Computed values

r2SCAN+rVV10 gives Hf₄Ba₅S₁₃ in I4/mmm a bulk modulus of 75 GPa.